With r2SCAN+rVV10, we obtain for the (0001) surface of K2Mg(CO3)2 [R-3m] a semilocal ionisation potential IP = E_vac − EV of 3.60 eV and a semi-local DFT electron affinity (EA) of -1.35 eV.